Simulation summary

Compound; Symmetry; Functional; V/N [A^3/atom]
CsInBr₂; C2/c; r2SCAN; 42